Calculations on the reaction Rh(EtCp)(cod)* → Rh(cyclo[CCH2CH2CHCHCH2CH2CH])(EtCp)* + H* on Rh(100) (cod: 1,5-cyclooctadiene) with rev-vdW-DF2 (remark: this method puts whole depositions too far uphill; an adsorbed state has a lower form, perhaps behind a barrier; an adsorbate's ring lies on the surface, and has nearly left its metal) yield a reaction energy at infinite separation of the adsorbed species of -2.15 eV. With optB88-vdW//rev-vdW-DF2, we obtain for the reaction RuCl2(CO)2* → RuCl(CO)2* + Cl* on Al/Ru-terminated RuAl(110) (remark: this method puts whole depositions too far uphill) a reaction energy at infinite separation of the adsorbed species of -0.08 eV. With r2SCAN+rVV10//rev-vdW-DF2, we obtain for CCCH(O)O* dissociation to CCCHO* + O* at the (100) surface of iridium (remark: not checked against measurements) a reaction energy at infinite separation of the adsorbed species of -0.78 eV. Calculations on the reaction NiCpN* → NiN* + (Cp)* on Al-terminated NiAl(100) with optB88-vdW//rev-vdW-DF2 (remark: this method puts whole depositions too far uphill) yield a reaction energy at infinite separation of the adsorbed species of -0.29 eV. With r2SCAN+rVV10, we obtain for the etch step (*O)3SiF + HCl(g) + NH3(g) → (*O)2SiClF + *OH + NH3(g) (HCl breaking the Si-O back bond, with NH3 as the proton's relay) on α-cristobalite SiO2(101) with 4.9 single silanols per nm² (1.63 nm² cell) (remark: not checked against measurements) a net energy change from isolated reactants to isolated products of 0.67 eV and a ΔEr for the most favorable site identified (isolated reactants → isolated products) of 0.08 eV. Calculations on the cleavage of CF3CHCHC(CF3)O* into CF3CCHC(CF3)O* and H* on the Al/Cu-terminated (101) surface of θ-phase CuAl2 with RPBE//rev-vdW-DF2 (remark: not checked against measurements; the surface itself rearranges) yield a reaction energy at infinite separation of the adsorbed species of 0.44 eV.